First-principles data

GaP biaxially strained to match the underlying Si(001) substrate, model's 16 P atoms bonded to three Ga and one Si in the GaP in a stack | PBEsol on HSE06 geometries (remark: atoms' shifts narrowly missed their lab check; one small model of the interface) | mean initial-state P 2p binding-energy shift (relative to the mean line inside the GaP): 0.13 eV | lowest initial-state P 2p binding-energy shift (relative to the mean line inside the GaP): 0.12 eV | highest initial-state P 2p binding-energy shift (relative to the mean line inside the GaP): 0.15 eV